Simulation summary

Q: What does PBEsol give for Zr<sub>8</sub>Ga<sub>4</sub>B<sub>3</sub>C (R-3m)?
A: The average volume per atom is 17.0 Å^3/atom.

Q: What does r²SCAN give for a neutral Co interstitial in SrRhCoO6 (P312) (27-atom cell)?
A: The total magnetization of the cell is 3.022 μ_B and the largest local magnetic moment (spin contribution) is 0.560 μ_B.

Q: What does r2SCAN+rVV10 give for Co at the Mo position in 2H-MoSe<sub>2</sub> (sublattice concentration 1/8)?
A: The unit cell dimension a is 3.315 angstrom, the c-axis lattice parameter is 13.02 angstrom, the doped-site bond distance d<sub>avg</sub>, averaged over the 6 nearest neighbours is 2.476 angstrom and the relative change in volume per atom is -0.061 %.

Q: What does SCAN0 give for Mg<sub>4</sub>ZnSTe<sub>4</sub> (P1)?
A: The calculated VBM–CBM gap is 3.95 eV.